First-principles data

Compound & Space group & System & Functional & Surface energy [J/m²] \\
\hline
B2 MnNi & Pm-3m & (211) surface & r2SCAN & 2.30 \\